initially clean Ta(110) after adsorption of 19.6 O atoms per nm², reaction 1/2 O2(g) → O(surface), 0.92 nm² cell
functional: RPBE//r²SCAN+rVV10
remark: r2SCAN+rVV10 missed its lab check; a rebuilt layer, which a real surface needn't reach
mean reaction energy between zero coverage and this coverage: -4.00 eV
interval-averaged reaction energy (coverage from 13.0/nm² to the current coverage): -3.66 eV

gas-phase dissociative electron attachment e⁻ + InMe3(SMe2) → InMe2(SMe2) + CH3⁻
functional: CCSD(T)//ωB97X-D3(BJ)
remark: not checked against measurements
thermodynamic energy threshold E_thr at 0 K: 2.76 eV

amorphous GeSe2, one Kr atom
functional: r²SCAN+rVV10
remark: not checked against measurements; a learned potential made the glass; in some cells one of the path's saddles is unconfirmed, so the barrier may be too low
overall permeation barrier along the optimal minimum-energy path (MEP) through the glass, referenced to the isolated gas species (5-cell median): 0.93 eV
gas permeation activation barrier with zero-point vibrational energy (free gas to the highest point on the easiest path through the amorphous matrix, median for 5 cells): 0.94 eV

the reaction SiH3CH3* → CH3* + SiH3* on Si-terminated tetragonal MoSi2(112) precovered with 3.6 (Cp) per nm², 1.65 nm² cell
functional: harmonic transition-state theory on RPBE//rev-vdW-DF2
remark: the layer rearranges into a higher form than its reference, and a lower one may exist; the barrier may be too high, as the path starts above the reactants' lowest state; the search may have missed a lower arrangement of the layer
log10 of the reverse reaction rate per site in s⁻¹ at unit coverages and 300 °C: -7.8

dicobalt hexacarbonyl tert-butylacetylene adsorbed on GaN(0001), with OH on three in four of the top Ga atoms and H2O on the rest, coverage 0.95 per nm², intact
functional: HSE06-D3//r²SCAN+rVV10
remark: not checked against measurements; the slab has an unscreened polarization field; the surface is metastable, as it has a lower form
electronic adsorption energy ΔE_ads, exothermic negative: -0.96 eV

reactant complex of the gas-phase insertion NbH3Cp2 + SiF2 → NbH2(SiHF2)Cp2, singlet
functional: ωB97X-D3(BJ)
S_rel (298 K, 1 bar, separated reactants as zero): -158.7 J/(mol K)
sum of Hirshfeld charges on the atoms of the first reactant: 0.26 e

the aqueous equilibrium [Hg(C2H8N2)(H2O)3]²⁺ + C2H8N2 ⇌ [Hg(C2H8N2)2]²⁺ + 3 H2O, ligand, in any protonation state: ethylenediamine
functional: DLPNO-CCSD(T)/CBS//B3LYP-D4 plus ωB97M-V/SMD solvation with no outer waters
remark: the same calculation in ωB97M-V/SMD missed its lab check; the method's mean absolute error on like measurements is 9.5 log units
lg K for complex formation at 25 °C: 20.1

reaction Mo(N(CH3)2)3(NH)* → Mo(N(CH3)2)2(NH)* + N(CH3)2* on Mo/N-terminated β-Mo2N(001)
functional: rev-vdW-DF2
remark: this method puts whole depositions too far uphill
ΔE of reaction with adsorbates at infinite separation: 0.10 eV